DFT results

r2SCAN+rVV10//rev-vdW-DF2 predicts that the reaction CCCCHO* + O* → CCCCO* + OH* on Mo(110) (remark: the same calculation in rev-vdW-DF2 missed its lab check) has a ΔE‡ from the separately adsorbed reactants of 2.08 eV.

r2SCAN+rVV10//rev-vdW-DF2 gives NO overlayer on CoSi2(110) with both Co and Si exposed (1.21 nm² cell) (remark: not checked against measurements; may be too high, as it was run without spin) a mean adsorption energy per adsorbate at 0.8 per nm² (negative values mean binding) of -2.12 eV, a mean adsorption energy per adsorbate at 3.3 per nm² (negative values mean binding) of -2.16 eV, a mean adsorption energy per adsorbate at 4.9 per nm² (negative values mean binding) of -2.17 eV and a mean adsorption energy per adsorbate at 6.6 per nm² (negative values mean binding) of -2.17 eV.

r2SCAN predicts that InGaZnO4 (space group R3m) doped with 1.4×10²¹ cm⁻³ W on 11.1% of the Zn sites (crystal with Ga and Zn in separate layers, periodic array of neutral dopants, at the undoped r2SCAN lattice, site symmetry m, no spin-orbit coupling) (remark: not checked against measurements) has a mean energy of the minority-spin W d level in the conduction band (above the valence band edge) of 4.84 eV, a bottom of the minority-spin W d level in the conduction band (above the valence band edge) of 4.34 eV, a top of the minority-spin W d level in the conduction band (above the valence band edge) of 5.31 eV, a minority-spin W d-level occupancy in the CB of 0.0 % and a share on W of the minority-spin W d level in the conduction band of 58 %.

r2SCAN+rVV10 gives vacant O site near the boundary between non-crystalline SiO2 and non-crystalline InGaZnO4 (6.4 Å into the amorphous InGaZnO4 from interface 1, total charge 0, reaction: the O vacancy + H2 → 2 H on its cations) (remark: one path at one site in one model; may include a change elsewhere in the stack; the reactants have a lower arrangement; not checked against measurements) a barrier for the forward reaction of 0.07 eV and a reaction energy of -1.19 eV.